DFT results

Ag1 Cd1 Lu1 Se3 in P3m1 / DFT (PBEsol) / net magnetic moment μ: 0.0 Bohr magnetons per atom
Zr6FeAl2 in P-62m / DFT (PBEsol) / net magnetic moment μ: 0.0 Bohr magnetons per atom
TaWTe4 in Pm / vdW-DF-cx / net magnetic moment μ: 0.0 Bohr magnetons per atom
K1 O6 Sr3 U1 in R-3c / r2SCAN meta-GGA (remark: the magnetic order is undecided) / net magnetic moment μ: 0.0 Bohr magnetons per atom
Co1 Sc2 Tc1 in Fm-3m / r2SCAN meta-GGA / net magnetic moment μ: 0.0 Bohr magnetons per atom
Li5 Nb5 O24 W3 in R3 / r2SCAN meta-GGA / net magnetic moment μ: 0.0 Bohr magnetons per atom
As1 Be1 Ca1 F1 in R-3m / r2SCAN meta-GGA / net magnetic moment μ: 0.0 Bohr magnetons per atom
Hf2Ni2AlSb in R3m / r2SCAN meta-GGA / net magnetic moment μ: 0.0 Bohr magnetons per atom